Simulation summary

At the r²SCAN level, a PtSbSe(010) slab [Pmn21, orthorhombic] (10.3 Å film) shows an electron work function of 4.44 eV.
According to r²SCAN, In_Ag^{0} in ordered Sc2AgIn0.5Al0.5 [R-3m, rhombohedral] (32-atom cell) has a density of states within about 0.4 eV of the Fermi energy of 0.716 states/eV per atom.
At the HISS level, a Ga2Au2ScY(11-20) slab [P-3m1, trigonal] (6.6 Å film) shows a calculated band-gap energy of 0.00 eV.
At the optB88-vdW level, a Zr2HfN(100) slab [Immm, orthorhombic] (9.9 Å film) shows a density of states within about 0.2 eV of the Fermi energy of 0.813 states/eV per atom.
According to LDA, Ga_Ag^{0} in GaAg2Mg6 [P-3m1, trigonal] (36-atom cell, from the pure elements) (remark: doubtful: it includes the strain energy of another functional's geometry) has a formation energy E_f of 0.39 eV.
According to HSE06, P_C (next to 1 Cr and 5 Ti) in Ti3CrC2N2 [P4mm, tetragonal] (1 in 8) has a density of states within about 0.4 eV of the Fermi energy of 0.173 states/eV per atom, a spin polarization near EF of -5.92 %, a total spin moment per cell of 0.159 Bohr magnetons and a highest spin moment of any atom of 2.523 Bohr magnetons.
According to PBEsol, a Ni5Pd4Fe4(100) slab [I4/m, tetragonal] (14.0 Å film) has a mean nearest-neighbour (NN) spacing of 2.452 Å, a film thickness measured between the outermost atomic centers of 13.12 Å and a minimum interatomic distance of 2.328 Å.
According to r2SCAN+D3(BJ), a sheet of ZrTaSnSe6 [Cm] (2 layers) (remark: doubtful) has an electron work function of 5.38 eV.